DFT results

| Formula | Space group | Case | Method | Remark | Result | measured |
|---|---|---|---|---|---|---|
| Rh2Ni12CuAg | Cmmm | - | DFT (r2SCAN) | - | density 9.735 g/cm³; mean distance to the nearest neighbour 2.454 Å; lattice constant a 7.039 Å; lattice constant b 10.21 Å; lattice constant c 5.132 Å; mean distance from the Rh site to its 12 nearest neighbours 2.557 Å | - |
| FeGa5 | I4/mcm | - | HSE12 | doubtful | volume 17.1 Å³ per atom | - |
| MnVSe3 | P2_1/m | +0.75% biaxial strain parallel to (001) | hybrid DFT (HSE06) | - | density of states within about 0.2 eV of the Fermi level 0.102 states/eV per atom; largest spin moment on one atom 4.037 μB | - |
| Ba2PdNiSb2 | P-6m2 | -1.2% biaxial strain parallel to (0001) | PBEsol+DMFT | - | largest lasting moment of a d shell in the paramagnet 0.404 μB; largest instantaneous moment of a d shell 0.979 μB; mass enhancement of the quasiparticles 2.036 | - |
| chalcopyrite cadmium germanium diarsenide | - | at 1 GPa | HSE12s | - | computed band gap 0.66 eV | CdGeAs2 (I-42d) at ambient pressure: band gap = 0.53 eV (0 K) |
| La3LuSc2O9 | P3m1 | -1% biaxial strain in the (0001) plane | hybrid DFT (HSE06) | - | strain normal to the (0001) plane 1.141 % | - |
| ZnV2O4 | R3m | ferromagnetic (11-20) planes stacked antiferromagnetically | vdW-DF2 | doubtful: the cells may be in different spin or electronic states, so their differences needn't come from the stated change | density of states within about 0.4 eV of the Fermi level 0.398 states/eV per atom; spin polarisation near the Fermi level 25.68 %; largest spin moment on one atom 1.257 μB | ZnV2O4 (Fd-3m): ordered moment = 0.8 μB (for V) |
| Sc2GaAlN4 | I-4 | +3% strain along the [110] axis, no transverse cell relaxation | DFT (r2SCAN) | - | mean distance to the nearest neighbour 1.980 Å; shortest distance from Ga to its first shell of neighbours 1.992 Å; longest distance from Ga to its first shell of neighbours 2.000 Å | - |